Calculated properties

formula & case & method & remark & built-in voltage V_bi (top minus bottom electron barrier, D = 0) [V] \\
\hline
polar o-phase (Pca21) Hf0.5Zr0.5O2(001) with RuAl(110) top and bottom contacts shorted together & 8 cation planes thick, ordered alloy, CsCl-type RuAl strained to fit the film, abrupt single-domain model, polarization counted from cubic fluorite, with 1/2 F added for each outermost cation at its top interface & PBEsol on r2SCAN+rVV10 geometries & not checked against measurements; such voltages were far off in lab checks, mostly with the wrong sign & 0.13 \\
short-circuited TiN(111)/Pca2_1-ZrO2(001)/TiN(111) heterostructure with each electrode terminated by its Ti plane & 8 cation planes thick, rock-salt TiN strained to fit the film, abrupt single-domain model, polarization counted from cubic fluorite, with 1/2 O added and 1/2 H added for each outermost cation at its top interface & TASK on r2SCAN+rVV10 geometries & not checked against measurements; a band edge is near the Fermi level in r2SCAN+rVV10, so carriers may spill into the film; electrons in the film probably pin an interface's barrier; such voltages were far off in lab checks, mostly with the wrong sign & 0.32 \\
a shorted capacitor of wurtzite Al0.67Sc0.33N (0001) between Pt(111) electrodes & 8 cation planes thick, ordered alloy with zigzag chains of the rarer cation, fcc Pt strained to fit the film, single domain, with 1/3 O added for each outermost cation at its top interface & PBEsol on r2SCAN+rVV10 geometries & not checked against measurements; an interface reacted; such voltages were far off in lab checks, mostly with the wrong sign & -0.64 \\
short-circuited TiN(111)/Pca2_1-Hf0.5Zr0.5O2(001)/TiN(111) heterostructure with each electrode terminated by its Ti plane & 8 cation planes thick, ordered alloy, rock-salt TiN strained to fit the film, single domain, polarization counted from cubic fluorite, with Ge in place of all the outermost cations at its top interface & LDA on r2SCAN+rVV10 geometries & not checked against measurements; an interface reacted; such voltages were far off in lab checks, mostly with the wrong sign & 1.44 \\
Mo/o-HfO2/Mo stack in short circuit ((001)-oriented Pca2_1 film, (110)-oriented metal) & 8 cation planes thick, bcc Mo strained to fit the film, abrupt single-domain model, polarization counted from cubic fluorite, with 1 O removed for each outermost cation at its top interface & r2SCAN+rVV10 & not checked against measurements; such voltages were far off in lab checks, mostly with the wrong sign & -0.94 \\
a shorted capacitor of polar (Pca21) HfO2 (111) between Ru(0001) electrodes & 6 cation planes thick, hcp Ru strained to fit the film, abrupt single-domain model, polarization counted from cubic fluorite, with 1/2 O added for each outermost cation at its top interface & r2SCAN+rVV10 & not checked against measurements; such voltages were far off in lab checks, mostly with the wrong sign & 0.43 \\
a shorted capacitor of polar (Pca21) Hf0.5Zr0.5O2 (111) between Ru(0001) electrodes & 6 cation planes thick, ordered alloy, hcp Ru strained to fit the film, abrupt single-domain model, polarization counted from cubic fluorite, with Ge in place of all the outermost cations at its top interface & r2SCAN+rVV10 & not checked against measurements; such voltages were far off in lab checks, mostly with the wrong sign & 0.46 \\